DFT results

We ran DFT-r2SCAN on MgPdCu (space group Cm) and found that its calculated band gap is 0.00 eV.
We ran DFT-HSE06 on K4CdV5O15Cl (space group P4) and found that its calculated band gap is 3.54 eV.
We ran r2SCAN+rVV10 on cubic BaPd4Bi12 (space group Im-3) and found that its calculated band gap is 0.00 eV.
We ran DFT-r2SCAN on tetragonal ScPd5Se (space group P4/mmm) and found that its calculated band gap is 0.00 eV.